Calculated properties

## monoclinic C₁₄H₈N₂ [P2₁], external pressure of 1.5 GPa
rVV10 results
remark: doubtful: this method may have relaxed the cell to another structure than the given one
lowest ω_opt(Γ) (< 0 if imaginary): 35.43 1/cm

## carbon dioxide-III [Cmce]
HSE06+D3 results
lowest ω_opt(Γ) (< 0 if imaginary): 58.90 1/cm

## cubic Br3 Hg1 K1 [Pm3̄m]
HSE06 results
lowest ω_opt(Γ) (< 0 if imaginary): -39.04 1/cm

## trigonal Ag1 H6 Rb1 Si1 [P312]
LDA results
lowest ω_opt(Γ) (< 0 if imaginary): -46.25 1/cm

## Mn3SnN [Cmcm]
r²SCAN results
remark: doubtful: it relaxed to a cell whose proportions differ from the given one's by over 8%
lowest ω_opt(Γ) (< 0 if imaginary): 80.75 1/cm

## tetragonal N4 Nb1 Ti4 [I4/m]
MACE-MPA-0 (machine-learned potential) results
lowest ω_opt(Γ) (< 0 if imaginary): 132.9 1/cm

## Mg4Ta2O9 [P321]
SevenNet-l3i5 (machine-learned potential) results
lowest ω_opt(Γ) (< 0 if imaginary): 49.83 1/cm

## rhombohedral C₆H₁₈Cr₂N₁₂ [R3̄], external pressure of 2 GPa
rVV10 results
lowest ω_opt(Γ) (< 0 if imaginary): 65.40 1/cm

## tetragonal Pt2 Ta3 Ti1 W2 [I4mm]
MACE-MPA-0 (machine-learned potential) results
lowest ω_opt(Γ) (< 0 if imaginary): -69.24 1/cm

## Mo2NiCuAl4 [Amm2]
PET-OMat-S (machine-learned potential) results
lowest ω_opt(Γ) (< 0 if imaginary): 64.36 1/cm

## monoclinic Co3 Pd1 S4 Se4 [C2/m]
rVV10 results
lowest ω_opt(Γ) (< 0 if imaginary): 93.14 1/cm

## rhombohedral Cu1 F6 Hf1 [R3̄]
MACE-MPA-0 (machine-learned potential) results
lowest ω_opt(Γ) (< 0 if imaginary): 49.63 1/cm

## rhombohedral Cd2 Hg2 K1 Sb3 [R3̄m]
PET-MAD-S 1.6 (machine-learned potential) results
lowest ω_opt(Γ) (< 0 if imaginary): 20.45 1/cm

## tetragonal In1 La1 Mg2 Si1 [I4mm]
PET-MAD-S 1.6 (machine-learned potential) results
lowest ω_opt(Γ) (< 0 if imaginary): 104.6 1/cm

## monoclinic Ag6 Au2 V1 [C2/m]
MACE-MPA-0 (machine-learned potential) results
remark: not the ground state
lowest ω_opt(Γ) (< 0 if imaginary): 61.55 1/cm

## BaZrP2 [P4/nmm]
PET-OMat-S (machine-learned potential) results
lowest ω_opt(Γ) (< 0 if imaginary): 52.66 1/cm